* Fe3 Mg1 O12 Sr4 in Im-3m, no. 229, (100) slab, top layer O, then Sr<sub>4</sub>O<sub>2</sub> and, on the other side, top layer MgFe<sub>3</sub>O<sub>8</sub>, then O: r2SCAN average surface energy 1.16 J/m2, mean surface stress (f<sub>xx</sub> + f<sub>yy</sub>)/2 (tension positive) 2.3 N/m
* diamond-cubic Ge in Fd-3m, In on Ge's site next to interstitial Li: HSE06 E<sub>bind</sub> (Fermi level at the valence band maximum, positive = bound) 0.38 eV, E<sub>bind</sub> (Fermi level in the middle of the gap, positive = bound) 0.38 eV, E<sub>bind</sub> (Fermi level at the conduction band minimum, positive = bound) 0.38 eV, E<sub>bind</sub> (neutral pair from neutral constituents, positive = bound) 1.13 eV
* CaLaAgTe3 in P21/m, V on Ca's site: r2SCAN+rVV10 with HSE06 band edges (remark: further charges may be stable) E<sub>ZPL</sub> (electron capture, initial charge +1) 1.08 eV, Franck–Condon shift for electron capture at charge +1 0.18 eV, average phonon energy for electron capture in charge state +1 15 meV, lower bound to the Huang-Rhys S factor for electron capture at a centre in charge state +1 12.6, configuration-coordinate crossing-point barrier for electron capture by the +1 charge state 1.08 eV, peak emission energy E<sub>em</sub> for electron capture at charge +1 (if radiative) 0.89 eV
* HgCdO2 in C2/m, Mn on Cd's site: r2SCAN with HSE06 band edges (remark: further charges may be stable; The perfect crystal gains by a distortion that a defect or a carrier set off in another calculation, so it is probably unstable at 0 K, and these numbers are for the undistorted form) number of singly occupied orbitals in the +2 charge state 3